Computed values

With PBEsol+DMFT, we obtain for Mn9SiGe2 (P-3m1) a largest lasting magnetic moment of any d shell in the paramagnetic regime of 2.701 μ_B and a max. instantaneous d moment of 3.111 μ_B. Calculations on strontium manganese germanide (SrMn2Ge2) (Fmmm) with PBEsol+DMFT yield a largest lasting magnetic moment of any d shell in the paramagnetic regime of 3.438 μ_B and a max. instantaneous d moment of 3.606 μ_B. With PBEsol+DMFT, we obtain for Sr2Fe3O3S2 (Pbam) a largest lasting magnetic moment of any d shell in the paramagnetic regime of 3.800 μ_B and a max. instantaneous d moment of 3.829 μ_B. Calculations on TiMnPd6 intermetallic (P4/mmm) with PBEsol+DMFT yield a largest lasting magnetic moment of any d shell in the paramagnetic regime of 4.145 μ_B and a max. instantaneous d moment of 4.219 μ_B.